First-principles data

ZnGa2SnO6 (space group No. 146), +3% uniaxial strain along [11-20], other dimensions held by DSH => calculated band gap Eg 4.4 eV
MgLi2SiS4 (space group I-42m) by N12 => compression modulus 48 GPa
Sn2BiNbO6 (space group No. 146) by mBJ => calculated band gap Eg 2.3 eV
CsH (space group No. 221), +3% biaxial strain in the (111) plane by GW (G₀W₀@PBE) => calculated minimum direct energy gap 4.392 eV; vs experimental value: CsH (Fm-3m): band gap = 4.4 eV (at zero pressure)